crystal, case, method, remark, result
"Ge–Kr pair (neutral atoms, isolated)", "lowest-lying state found, unrestricted orbitals", scalar-relativistic r2SCAN, -, twice the total spin projection (2S_z) at 2 Å 2; twice the total spin projection (2S_z) at 2.2 Å 2; twice the total spin projection (2S_z) at 2.4 Å 2; twice the total spin projection (2S_z) at 2.6 Å 2; twice the total spin projection (2S_z) at 2.8 Å 2
"Ti–Br pair (neutral atoms, isolated)", "lowest-lying state found, unrestricted orbitals", scalar-relativistic MP2, unlike r2SCAN's, twice the total spin projection (2S_z) at 1 Å 1; twice the total spin projection (2S_z) at 2 Å 1
an isolated pair of neutral Cl and Lu atoms, "lowest electronic state found, spin-unrestricted", scalar-relativistic Hartree-Fock, unlike r2SCAN's, twice the total spin projection (2S_z) at 1 Å 4; twice the total spin projection (2S_z) at 1.1 Å 4; twice the total spin projection (2S_z) at 1.2 Å 4
an isolated pair of neutral B and Pb atoms, "lowest electronic state found, spin-unrestricted", scalar-relativistic LDA, unlike r2SCAN's, twice the total spin projection (2S_z) at 1.8 Å 1
"Li–Cu pair (neutral atoms, isolated)", "lowest-lying state found, unrestricted orbitals", scalar-relativistic LDA, unlike r2SCAN's, twice the total spin projection (2S_z) at 0.25 Å 0.00; twice the total spin projection (2S_z) at 0.3 Å 0.00; twice the total spin projection (2S_z) at 0.35 Å 0.00; twice the total spin projection (2S_z) at 0.4 Å 0.00; twice the total spin projection (2S_z) at 0.45 Å 0.00; twice the total spin projection (2S_z) at 0.5 Å 0.00
"Sr–Cd pair (neutral atoms, isolated)", "lowest-lying state found, unrestricted orbitals", scalar-relativistic MP2, unlike r2SCAN's, twice the total spin projection (2S_z) at 2.4 Å 0.00; twice the total spin projection (2S_z) at 2.6 Å 0.00
"Rh–Hf pair (neutral atoms, isolated)", "lowest-lying state found, unrestricted orbitals", scalar-relativistic r2SCAN, -, twice the total spin projection (2S_z) at 0.8 Å 3; twice the total spin projection (2S_z) at 1 Å 1; twice the total spin projection (2S_z) at 1.1 Å 1; twice the total spin projection (2S_z) at 1.3 Å 1; twice the total spin projection (2S_z) at 1.4 Å 1; twice the total spin projection (2S_z) at 1.5 Å 1
"B–Zr pair (neutral atoms, isolated)", "lowest-lying state found, unrestricted orbitals", scalar-relativistic ωB97M-V, unlike r2SCAN's, twice the total spin projection (2S_z) at 0.35 Å 1; twice the total spin projection (2S_z) at 1.8 Å 1